Calculated properties

Crystal; Space group; Case; Theory; Remark; Surface formation energy [J/m^2]
BeIn6As4Se4; P-42m; (110) surface; r2SCAN+rVV10; may be polar; 0.70
CdBe2Te3; Cc; (100) surface; r2SCAN+rVV10; -; 0.46